{"formula": "reaction Ni(CH2CHCH2)(Cp)* → Ni(Cp)* + CH2CHCH2* on Si-terminated NiSi2(111) precovered with 2.6 N(CH3)2 per nm²", "case": "A = 1.15 nm²", "xc": "rev-vdW-DF2", "Ni-C separation at the saddle point for the dissociating bond [Å]": 3.07, "absolute value of the transition-state imaginary frequency, frozen slab [cm-1]": 67, "net Bader charge of the adsorbate at the transition state [e]": -0.85, "ΔE_ZPE‡ for the forward reaction [eV]": -0.04}